DFT results

PBEsol ΔSCF on r²SCAN+rVV10 geometries predicts that a surface Hf atom (bonded to 6 O, and to Cl of the adsorbate; 1.6 Å below the adsorbate-free surface's top heavy atom; one of 3 alike) beside reacted SiCl4 (split into Cl3Si (on Hf and O) and Cl (on Hf)) on hydroxylated m-HfO2(-111) slab with 2.3 singly coordinated and 2.3 bridge-bonded OH groups per nm² of surface (coverage 0.76 per nm²) (remark: its lab check passed, but had no case like this; other products may be lower; less sure for a transition metal in a compound) has a Hf 4f7/2 binding energy shift relative to the substrate peak of 0.30 eV.